Computed values

We ran vdW-DF-cx on Pb substituting for Li in LiMnBO3 (P-6) (1 in 6) (remark: not the ground state; doubtful: it includes the strain energy of another functional's geometry) and found that its substitution energy is 4.70 eV.

We ran GGA-PBEsol on a Ta atom occupying a Mo lattice site in tetragonal aluminum molybdenum oxide (Al2MoO6) (P42/mnm, #136) (on 1 of 4 sublattice sites) and found that its substitution energy is -1.72 eV.

We ran r2SCAN+rVV10 on a Bi atom occupying an Al lattice site (site 1 of 2) in D022 tantalum trialuminide (I4/mmm, #139) (on 1 of 27 sublattice sites) and found that its substitution energy is 3.67 eV.

We ran r²SCAN on a Cu atom occupying a Rh lattice site in tetragonal SrRhNiGa2 intermetallic (I-4m2, #119) (on 1 of 5 sublattice sites) and found that its substitution energy is 1.39 eV.

We ran PET-OMAD-S (machine-learned potential) on a Zn atom occupying a Ga lattice site in tetragonal Sc2ZrGa2 intermetallic (P4/mbm, #127) (on 1 of 12 sublattice sites) and found that its substitution energy is 0.75 eV.

When a Bi atom occupying a Se lattice site (site 1 of 2) in orthorhombic Ga2SeS (Pmn21, #31) (on 1 of 8 sublattice sites) is calculated with rVV10 (remark: doubtful), the substitution energy is 2.12 eV.

When a Rh atom occupying a Si lattice site in tetragonal tribarium silicate (Ba3SiO5) (I4/mcm, #140) (on 1 of 4 sublattice sites) is calculated with r²SCAN, the substitution energy is 9.29 eV.

When a Ni atom occupying a Cr lattice site in rhombohedral copper chromium tantalum sulfide (Cu2Cr3TaS8) (R-3m, #166) (on 1 of 6 sublattice sites) is calculated with GGA-PBEsol (remark: not the ground state), the substitution energy is 1.09 eV.

We ran r2SCAN+rVV10 on an Ir atom occupying a Co lattice site in tetragonal VCoPtPd intermetallic (I-4m2, #119) (on 1 of 8 sublattice sites) (remark: doubtful) and found that its substitution energy is -0.28 eV.

When a Pd atom occupying a Pt lattice site (next to 5 Al and 7 Pt) in orthorhombic Pt5Al3 intermetallic (Pbam, #55) (on 1 of 20 sublattice sites) is calculated with PET-OMat-S (machine-learned potential), the substitution energy is 0.01 eV.

When Cd substituting for Al (site 2 of 2) in Sc2GaAl2N5 (R3m) (1 in 8) is calculated with GGA-PBEsol, the substitution energy is 5.71 eV.

We ran GGA-PBEsol on a S atom occupying a B lattice site in orthorhombic tungsten nickel boride (W2NiB2) (Immm, #71) (on 1 of 14 sublattice sites) and found that its substitution energy is 2.87 eV.

We ran r²SCAN on a Br atom occupying an O lattice site (site 3 of 4) in tetragonal La-123 (Ba2LaCu3O7) (P4mm, #99) (on 1 of 28 sublattice sites) (remark: doubtful) and found that its substitution energy is 2.90 eV.

When Pb substituting for Nb in TaNbW2 (F-43m) (1 in 8) is calculated with MACE-MPA-0 (machine-learned potential), the substitution energy is 2.64 eV.

We ran r2SCAN+rVV10 on Au substituting for B (6-fold site) in MgB4 (Pnma) (1 in 32) and found that its substitution energy is 4.13 eV.

We ran optB88-vdW on Sb substituting for W in WMoSe2Te2 (P-3m1) (1 in 6) (remark: doubtful: it includes the strain energy of another functional's geometry) and found that its substitution energy is 2.88 eV.